Simulation summary

DFT-r2SCAN gives tetragonal Ruddlesden-Popper Sr<sub>3</sub>Hf<sub>2</sub>O<sub>7</sub> ((001) plane strained biaxially by -0.8%) a lattice constant a of 4.075 Å, a lattice constant c of 21.00 Å, a density of 6.971 g/cm³, a mean distance to the nearest neighbour of 2.181 Å, a shortest distance from Hf to its first shell of neighbours of 2.038 Å and a longest distance from Hf to its first shell of neighbours of 2.089 Å. MACE-MPA-0 (machine-learned potential) predicts that orthorhombic Ti<sub>2</sub>WGe<sub>6</sub> [C222] has a volume of 15.8 Å³/atom. GW (G0W0 from PBEsol) predicts that Au2WS4 [P-42m] (-3% uniaxial strain along [110]) has a calculated smallest direct gap of 1.701 eV. DFT-PBE gives FeMn2CSn [P4/mmm] (at 2 GPa) a lattice constant a of 3.860 Å, a lattice constant c of 3.882 Å, a density of 8.510 g/cm³, a mean distance to the nearest neighbour of 2.092 Å, a shortest distance from Fe to its first shell of neighbours of 1.941 Å and a longest distance from Fe to its first shell of neighbours of 1.941 Å. DFT-r2SCAN gives L21 Ru<sub>2</sub>FeSi a formation energy of -0.45 eV/atom. PBE+D3(BJ) gives trigonal Hf<sub>2</sub>Zr<sub>2</sub>SnS<sub>10</sub> [P-3m1] ((0001) plane strained biaxially by -0.75%) a hole mass (harmonic mean over directions) of 0.698 m_e, an energy relative to the unstrained cell of 1.415 meV/atom and a mean in-plane stress, positive in tension of -1.246 GPa. LAK predicts that InGaN2 [P3m1] has an electron effective mass of 0.10 m_e. DFT (LDA) predicts that rhombohedral NaH<sub>6</sub>SO<sub>6</sub>F [R3] has an electron effective mass of 0.65 m_e. PET-MAD-S 1.6 (machine-learned potential) predicts that orthorhombic ScVSi<sub>2</sub> [Pmc2<sub>1</sub>] (+4.5% [001] uniaxial strain) has a volume of 15.6 Å³/atom. AM05 predicts that BaSrHf2O6 [#65] (+0.75% strain applied along the [100] axis) has a calculated band gap of 3.51 eV. DFT-PBE predicts that monoclinic Bi<sub>4</sub>O<sub>4</sub>SeTe [C2/m] (+3% [001] uniaxial strain) has an energy relative to the unstrained cell of 5.196 meV/atom and a uniaxial stress, positive in tension of 2.854 GPa. EAM (force field) gives tetragonal PtNiCu<sub>6</sub> [P4/mmm] ((001) plane strained biaxially by +3%) an energy relative to the unstrained cell of 7.850 meV/atom and a mean in-plane stress, positive in tension of 3.170 GPa. DFT-PBEsol gives rhombohedral AlRe<sub>3</sub> [R-3m] a density of 16.87 g/cm³, a mean distance to the nearest neighbour of 2.636 Å, a lattice constant a of 8.574 Å, a lattice constant c of 2.716 Å and a mean distance from the Re site to its 8 nearest neighbours of 2.656 Å. DFT-PBEsol predicts that Fe2CoPd5 [P4/mmm] (+1.5% biaxial strain in the (100) plane) has a volume of 13.7 Å³/atom. DFT-PBE gives a 2D form of ScNbN<sub>2</sub>Br<sub>2</sub> (remark: doubtful) an electron affinity of 6.03 eV. DFT-PBEsol predicts that rhombohedral Bi<sub>2</sub>RuFeO<sub>6</sub> [R3] ((11-20) plane strained biaxially by -1%) has a lattice constant c of 13.16 Å, a density of 9.280 g/cm³, a mean distance to the nearest neighbour of 2.063 Å, a shortest distance from Bi to its first shell of neighbours of 2.341 Å, a longest distance from Bi to its first shell of neighbours of 2.446 Å and a strain normal to the (11-20) plane of 1.159 %.